Crystal; System; Theory; Remark; Result
amorphous SiO2 with 4.1 OH per nm², carrying the product of O-H* + Mo(C6H6)2 → O-Mo(C6H6)(C6H6·H)*; reaction Mo(C6H6)(C6H6·H)* + H2 → Mo(C6H6·H)(H2)* + C6H6 (with further changes of bonds, with the co-reactant's H-H bond parted), 1.45 nm² supercell; rev-vdW-DF2//r2SCAN+rVV10; "not checked against measurements; a lower path may exist; from a constrained structure, not a true saddle; one patch of a glass that a learned potential made; the precursor's own reaction is doubtful; the slab has a lower form"; "activation energy from the adsorbed state 1.21 eV; transition-state energy relative to the separated reactants 1.12 eV"
amorphous InGaZnO₄ with a low mass density of 5.53 g cm⁻³; "O atom (bonded to 1 In, 1 Ga and 1 Zn; 2.74 Å from the defect) at an O vacancy holding two H (charge +2; as one H on metal and a hydroxyl; the missing O was bonded to 1 Ga and 2 Zn; nearest metals Ga at 2.1 Å, Zn at 2.2 Å, Zn at 2.5 Å, Zn at 3.3 Å and Ga at 3.9 Å)"; LAK on r2SCAN geometries; "such values missed their lab check; a learned potential made the glass"; ¹⁷O QCC (C_Q) 5.13 MHz
the aqueous oxidation of the Ge-Si bond of Ge(SiH3)(OH)2-SiH3 (a cluster model of SiGe) by H2O2; no further explicit waters, etchant at 1 mol/L, one-step oxidation; ωB97M-V/SMD//B3LYP-D4; "this method missed its lab check; probably too high, as this functional overestimates saddles with a long O-O bond"; Gibbs energy of the transition state relative to the separated reactants (Ge-O forms, Si-O forms, Ge-Si breaks, O-O breaks and H transfer, 25 °C) 159.2 kJ/mol
bare Si(100), with buckled dimers (p(2×2)); reaction GeH4 → GeH3* + H*, 1.18 nm² cell, gas at 10 Pa; transition-state theory on r2SCAN+rVV10; "this method missed its lab check on sticking probabilities; a lower path may exist"; "log10 of the net rate per site in s⁻¹ at 150 °C, ignoring competing reactions 2.8; log10 of the net rate per site in s⁻¹ at 250 °C, ignoring competing reactions 2.6; log10 of the net rate per site in s⁻¹ at 350 °C, ignoring competing reactions 2.4; log10 of the net rate per site in s⁻¹ at 450 °C, ignoring competing reactions 2.4"
gaseous CoOI2; name: diiodooxocobalt; binary-encounter-Bethe (BEB) theory on Hartree-Fock orbitals with an ωB97M-V threshold; "not checked against measurements; its ionization threshold is unsure; Hartree-Fock's electronic state may differ from DFT's; a ground state's spin is unsure"; "σ_ion (total, electron impact, 70 eV) 13.4 Å²; σ_ion (total, electron impact, 100 eV) 12.7 Å²; σ_ion (total, electron impact, 200 eV) 10.0 Å²; σ_ion (total, electron impact, 500 eV) 5.97 Å²; σ_ion (total, electron impact, 1000 eV) 3.67 Å²"
the gas-phase dissociative ionization e⁻ + HOCH2CH2OH → HOCH2CH2O⁺ (rearranged) + H + 2 e⁻; parent molecule: ethylene glycol; r2SCAN-D4//ωB97X-D3(BJ); -; 0 K thermochemical limit for the reaction 10.75 eV
amorphous Al₂O₃ with 7.2 OH/nm²; reaction O-H* + HfCp2Cl2 → O-Hf(C5H5)Cl2* + CpH (HfCp2Cl2 = dichlorobis(cyclopentadienyl)hafnium), in-plane cell area 1.11 nm², pressure of the gas 10 Pa; transition-state theory on r2SCAN+rVV10; "this method missed its lab check on sticking probabilities; one patch of a glass that a learned potential made; the slab has a lower form; with estimated vibrations"; "log10 of the net rate per site in s⁻¹ at 150 °C, ignoring competing reactions 1.9; log10 of the net rate per site in s⁻¹ at 250 °C, ignoring competing reactions 1.8; log10 of the net rate per site in s⁻¹ at 350 °C, ignoring competing reactions 1.2; log10 of the net rate per site in s⁻¹ at 450 °C, ignoring competing reactions 0.7"
Mo(CH3NCH2)(N(CH3)2)3 adsorbed on Mo(110) precovered with 9.1 C per nm²; surface cell area 1.75 nm²; optB88-vdW//rev-vdW-DF2; "the same calculation in rev-vdW-DF2 missed its lab check on clean surfaces; the surface itself rearranges; the layer has a lower arrangement that the search missed; may include a further rebuilding of the surface"; "formation energy (reference phases: Mo(s), CH₄(g), NH₃(g), H₂(g)) 4.70 eV; change in E_ads with respect to the pristine surface (positive = less strongly bound) 0.25 eV"
a free-standing (-111) film of 5 cation layers cut from monoclinic (P21/c) HfO2; with 1 H2O taken up on each face per 44 Å² cell; r2SCAN+rVV10; not checked against measurements; relative energy ΔE taking the bulk m-phase (P21/c) and isolated H₂O at 0 K as zero 237.3 meV per cation
Ru(0001), with a quarter layer of O in hcp hollows (2×2); "Cl atom (bonded to 3 Ru of the surface; one of 2 alike) of reacted GeCl4 (split into Cl2Ge (on O and Ru) and 2 × Cl (on Ru)), coverage 0.99 per nm²"; RPBE ΔSCF on r2SCAN+rVV10 geometries; "its lab check passed, but had no case like this; other products may be lower"; Cl 2p3/2 binding energy (referenced to the Fermi level, calibrated to one measured line) 198.52 eV
reaction Me-amd* + O* → CH3NC(CH3)NCH2* + OH* on Rh(111); Me-amd: N,N'-dimethylacetamidinate; r2SCAN+rVV10//rev-vdW-DF2; "the same calculation in rev-vdW-DF2 missed its lab check; the slab's lower magnetic state isn't used"; activation barrier with respect to the separately adsorbed reactants 1.19 eV
amorphous indium gallium zinc oxide with an atomic ratio of In:Ga:Zn = 2:1:1; "In atom (bonded to 4 O; to 5 O without the defect; 2.49 Å from the defect) at an O vacancy (charge +2; the missing O was bonded to 1 In and 2 Ga; nearest metals Ga at 2.3 Å, In at 2.5 Å, Ga at 2.6 Å, In at 3.1 Å and In at 3.6 Å)"; LAK on r2SCAN geometries; "such values missed their lab check, which had only other elements; a learned potential made the glass"; C_Q(¹¹⁵In) -163 MHz